When ordered InP0.5As0.5 (F-43m) (ε_biax = -2.4% in the (001) plane) is calculated with AM05, the calculated band gap is 0.15 eV.